TASK gives an O vacancy near the interface between monoclinic ZrO2(001) and amorphous SiO2, ZrO2 on top (a-SiO2 side, 0.6 Å from interface 1, local coordination 1 Si + 1 Zr) (remark: one site in one model; the same calculation in HSE06 missed its lab check) a (+2/0) charge transition level above the VBM of monoclinic ZrO2 of 3.72 eV and a (0/-1) charge transition level above the VBM of monoclinic ZrO2 of 4.73 eV.